Calculated properties

At the r2SCAN level, Ru2B (P63/mmc) shows a net spin moment of 0.00 μB per atom.
According to HSE06, Ac₄TeSeS₄ (P2₁/m, No. 11) has a computed E_gap of 1.35 eV.
At the HSE06 level, Li17N6H (P31m) shows a net spin moment of 0.00 μB per atom.
According to r2SCAN, Pd₃Al (I4/mmm, No. 139) has a modulus of elasticity in shear of 40 GPa and a Young's modulus of 111 GPa.
At the r2SCAN level, CsRbHg (R3m) shows a net spin moment of 0.00 μB per atom.
According to r²SCAN+rVV10, Ca₂BiI (Fd3̄m, No. 227) has a volume per atom of 35.1 Å^3/atom.
According to r2SCAN, the (121) surface plane of FeGeSi₃₀ (P1, No. 1) (nonmagnetic calculation) (remark: may be polar) has an E_surf of 1.44 J m-2.
According to r²SCAN+rVV10, against HSE06's band edges, N on Se's site in MgInAl2AsSe4 (P1) has a nitrogen acceptor ionization energy of 0.59 eV and a deepest defect transition level, from the nearer of the VBM and CBM of 0.59 eV.
At the r2SCAN level, Li₆TiW(O₂)₈ (C2/m, No. 12) shows a volume per atom of 9.2 Å^3/atom.
According to r2SCAN, the (100) surface plane of LaCoSn₂ (Cmcm, No. 63) has an E_surf of 1.01 J m-2.
According to r2SCAN, the (111) surface of ZrCuH (P4/nmm) has an electron work function of 3.41 eV.
According to r2SCAN, ThPa₃NbV₄Si₃O₂₈ (P1, No. 1) has a volume per atom of 19.1 Å^3/atom.
At the RPBE level, the (001) surface plane of CoPd₂Pt₂ (P2/m, No. 10) (remark: on (001), next to Pd) shows an activation barrier E_a for dissociating gaseous O₂ on the surface, calculated with the RPBE functional of 0.59 eV, a dissociation barrier of adsorbed O₂ (RPBE) of 0.87 eV, a RPBE energy of the O₂ dissociation transition state relative to the gas-phase molecule and clean surface of 0.59 eV and a final-state energy E_FS for O₂ dissociation (adjacent fragments, RPBE) of -1.09 eV.
At the LDA level, LaPt4Hg (F-43m) shows a modulus of elasticity in shear of 72 GPa and a Young's modulus of 192 GPa.
According to r²SCAN+D4, Ga₈Si₄₈Te₇ (R3m, No. 160) has an E_f of -0.05 eV atom⁻¹.
At the r2SCAN level, NaGd₂Os₅Si₅ (P4/nmm, No. 129) (remark: the magnetic order is undecided) shows a net spin moment of 1.11 μB per atom.
According to r2SCAN, the (010) surface plane of Rb₂GeBr₄ (P2₁/m, No. 11) has an E_surf of 0.10 J m-2.
At the r2SCAN level, the (112) surface plane of Li₃FeN₂ (Ibam, No. 72) shows an E_surf of 1.22 J m-2.
According to r2SCAN, K9BaO(CN2)4F (P2) has a ρ_calc of 2.57 g/cm3, an energy relative to the most stable decomposition products of 35 meV per atom and a cohesive energy of the solid of 4.36 eV atom⁻¹.
According to DD-RSH-CAM, as a correction to r²SCAN+rVV10, the (001) surface plane of Mg₂CdTe₃ (Pnnm, No. 58) has a DD-RSH-CAM ionization potential of 6.36 eV and an EA (DD-RSH-CAM) of 3.09 eV.
At the HSE06 with spin-orbit coupling where it matters, at 300 K level, Cd₂BeTe₃ (Cc, No. 9) shows a density of states effective mass of holes calculated with the HSE06 hybrid functional of 0.58 mₑ.
According to PBEsol, LaYGe2 (Pmn21) has a ρ_calc of 6.47 g/cm3, an energy relative to the most stable decomposition products of 26 meV per atom and an electronic density of states at the Fermi level N(E_F) of 0.64 per eV per atom.
At the r2SCAN level, BiNb₃O₉ (P2₁, No. 4) (nonmagnetic calculation) shows a ρ_calc of 6.16 g/cm3.
At the r²SCAN+rVV10 level, the (010) surface of InAl2Sb3 (Cc) shows an IP of 4.97 eV.
At the r2SCAN level, Ti₅TaBi₂ (P4/mmm, No. 123) (face: (0 0 1)) shows a Wulff-averaged surface energy of 1.14 J m-2, a Wulff area fraction of the main facet family of 45 %, a particle flatness (Wulff model) of 1.21, an elongation of the equilibrium crystal shape of 1, a formation energy of a 5-nanometer particle of 0.063 eV atom⁻¹ and a proportion of the equilibrium crystal habit covered by {001} faces of 33 %.
According to r2SCAN, KLa₃Hf₄Sb₂Te₂O₂₄ (P3̄, No. 147) has a modulus of elasticity in shear of 42 GPa and a Young's modulus of 109 GPa.
According to r²SCAN+U, Ba₂V₃O₈ (Pba2, No. 32) has a maximum local magnetic moment of 0.74 Bohr magnetons, a magnetic polarization J of 0.17 T and a lowest energy among non-FM spin configurations, referenced to FM of 2 meV per magnetic atom.
At the r2SCAN level, Hg₅Cd₁₂GeSe₆S₁₂ (Cm, No. 8) shows an optical dielectric constant calculated with r2SCAN of 6.76.
According to r2SCAN, Mo₆Zn₃GaN₂ (R32, No. 155) has an E_f of -0.21 eV atom⁻¹.
At the r2SCAN level, Rh₃Al₂S (I4/mmm, No. 139) shows a ρ_calc of 7.15 g/cm3, an energy relative to the most stable decomposition products of 160 meV per atom, a cohesive energy of the solid of 5.22 eV atom⁻¹ and an electronic density of states at the Fermi level N(E_F) of 0.25 per eV per atom.
According to r2SCAN, the (151) surface plane of YCo₄B₂C (Cmmm, No. 65) has an electron work function of 4.16 eV.
At the HSE06 level, ordered Ge₀.₆₈₇₅Si₀.₃₁₂₅O₂ (Cmmm, No. 65) shows a computed smallest direct gap of 4.64 eV.